First-principles data

Crystal  Space group  System  Functional  Remark  Result
O vacancy filled by one H in amorphous In2O3 (150-atom simulation cells)  -  mean across sites  HSE06 (relaxed in HSE06)  a learned potential made the glass; not checked against measurements; the RPA puts such levels lower in energy; leaves out sites that trap nothing, so probably too deep for the whole film; some of its traps are shallow in r2SCAN, and may ionise in a larger cell  (+/-) charge transition level below the CBM -1.31 eV; EC − ε(+1/-1) after any downhill hop in each charge state -1.46 eV
O interstitial defect in amorphous InGaZnO4  -  site hosting a peroxide (O₂²⁻) unit at defect charge 0, one O lying 1.95 and 2.16 Å from two Ga atoms, the other 1.99 Å from Zn and 2.03 Å from Ga  HISS  a learned potential made the glass; not checked against measurements, and a related check on crystals missed; one site in one model; includes a lasting rearrangement of the glass  (0/2-) charge transition level below the CBM 1.02 eV
CH2 on N's site in free-standing monolayer h-BN  -  -  r²SCAN+rVV10+SOC  the same atoms are lower as another defect; the conduction band edge is a weakly bound state; such values missed their lab check  donor ionization energy (+/0) 3.38 eV; (0/-) charge transition level below the CBM 2.93 eV
N on O's site in amorphous In-Ga-Zn oxide (In:Ga:Zn = 5:1:3)  -  at an O site originally bonded to Zn at 1.91 Å, Zn at 1.99 Å, In at 2.25 Å  r2SCAN meta-GGA  a learned potential made the glass; not checked against measurements, and a related check on crystals missed; a single hole may be bound too weakly; one site in one model  donor ionization energy (+/0) 0.06 eV; (+/0) charge transition level above the VBM 0.78 eV
fluorine substituting for oxygen in amorphous gallium zinc oxide with Ga:Zn = 1:2  -  O site, originally CN = 4 with r(O–Zn) = 1.95, 1.97, 2.00, 2.02 Å  r2SCAN meta-GGA  a learned potential made the glass; not checked against measurements; one site in one model; one of its charges may have a lower form; includes a lasting rearrangement of the glass; in a larger cell the conduction band may take its electrons  (+/-) charge transition level below the CBM -1.17 eV
chlorine substituting for oxygen in amorphous indium gallium oxide with In:Ga = 1:5  -  O site, originally CN = 3 with r(O–Ga) = 1.84, 1.84, 1.92 Å  HISS  a learned potential made the glass; not checked against measurements; one site in one model; one of its charges may have a lower form; includes a lasting rearrangement of the glass  (+/-) charge transition level below the CBM 0.40 eV
hydrogen interstitial (H_i) in amorphous In-Hf oxide with In:Hf = 5:1  -  155-atom model no. 2  HSE06 hybrid DFT  a learned potential made the glass; not checked against measurements; the RPA puts such levels lower in energy  (+1/-1) CTL below the CBM (minimum-energy site for each charge, hydridic H only at -1) -0.96 eV; trap depth below EC of the (+1/-1) level, with the energetically preferred site taken for each charge -0.76 eV
O_i defect in amorphous In-Ga-Zn oxide, cation ratio In:Ga:Zn = 3:2:1  -  at a site where it rests at charge 0 as a peroxide ion, with O bonded to Ga at 1.89 Å, Ga at 2.06 Å, and O bonded to Ga at 2.08 Å, In at 2.15 Å, In at 2.34 Å  HSE06 hybrid DFT  a learned potential made the glass; not checked against measurements, and a related check on crystals missed; the RPA puts such levels lower in energy; one site in one model  (0/2-) charge transition level below the CBM 0.90 eV
trigonal Te  P3121  interstitial F  HSE06 hybrid DFT  an unsure finite-size correction; a lower state may be missing; spin-orbit coupling matters here, and is left out; this method missed its lab check  (+/-) charge transition level below the CBM 0.23 eV